* Cu4In3AlSe8 in P1, electron carriers: HSE06 with spin–orbit coupling Seebeck coefficient at 900 K (doping 1e+18 per cm³) -364 μV/K, Seebeck coefficient at 900 K (doping 1e+19 per cm³) -183 μV/K, Seebeck coefficient at 900 K (doping 1e+20 per cm³) -66 μV/K
* AgBi2S3Cl in P21/m, p-type transport: r2SCAN with spin–orbit coupling (remark: The undoped crystal's own electrons and holes change the coefficient by 10 μV/K or more up to 10¹⁸ per cm³ at 600 K and up to 10¹⁹ at 900 K, and the second set's often at heavier doping and lower temperature too. Those values hang on the gap, and on giving electrons and holes the same relaxation time. r2SCAN usually makes a gap too narrow. HSE06 gives these bands a gap of 1.16 eV) Seebeck coefficient at 900 K (doping 1e+18 per cm³) 235 μV/K, Seebeck coefficient at 900 K (doping 1e+19 per cm³) 518 μV/K, Seebeck coefficient at 900 K (doping 1e+20 per cm³) 357 μV/K, Seebeck coefficient at 900 K (doping 1e+21 per cm³) 160 μV/K
* ZrSnF6 in P2/c, p-type transport: r2SCAN with spin–orbit coupling Seebeck coefficient at 900 K (doping 1e+18 per cm³) 752 μV/K, Seebeck coefficient at 900 K (doping 1e+19 per cm³) 553 μV/K, Seebeck coefficient at 900 K (doping 1e+20 per cm³) 357 μV/K, Seebeck coefficient at 900 K (doping 1e+21 per cm³) 175 μV/K
* liberite (lithium beryllium silicate), electron carriers: r2SCAN with spin–orbit coupling Seebeck coefficient at 900 K (doping 1e+18 per cm³) -564 μV/K, Seebeck coefficient at 900 K (doping 1e+19 per cm³) -367 μV/K, Seebeck coefficient at 900 K (doping 1e+20 per cm³) -181 μV/K